Simulation summary

G0W0@r2SCAN gives Sc2S3 (Fddd) a G₀W₀ valence-band complexity factor of 1.6, a G0W0 hole effective mass along the lightest direction of 0.81 mₑ, a one-shot GW effective mass of holes in the heaviest direction of 0.97 mₑ, an assured hole complexity factor (G0W0) of 1.6 and an assured hole density-of-states effective mass (G0W0) of 1.23 mₑ.

G0W0@r2SCAN predicts that α-Al2O3 (R-3c) has a G₀W₀ valence-band complexity factor of 1.4, a G0W0 hole effective mass along the lightest direction of 2.15 mₑ, a one-shot GW effective mass of holes in the heaviest direction of 4.99 mₑ, an assured hole complexity factor (G0W0) of 1.4 and an assured hole density-of-states effective mass (G0W0) of 3.65 mₑ.

G0W0@r2SCAN gives Al1 Bi1 Cd1 Mg1 Te2 (P6₃mc) a G₀W₀ valence-band complexity factor of 3.5, a G0W0 hole effective mass along the lightest direction of 0.10 mₑ, a one-shot GW effective mass of holes in the heaviest direction of 16.38 mₑ, an assured hole complexity factor (G0W0) of 3.5 and an assured hole density-of-states effective mass (G0W0) of 0.33 mₑ.

G0W0@r2SCAN gives defect chalcopyrite CdAl₂S₄ (I4̄) a G₀W₀ valence-band complexity factor of 6.2, a G0W0 hole effective mass along the lightest direction of 2.28 mₑ, a one-shot GW effective mass of holes in the heaviest direction of 2.46 mₑ, an assured hole complexity factor (G0W0) of 2.6 and an assured hole density-of-states effective mass (G0W0) of 4.23 mₑ.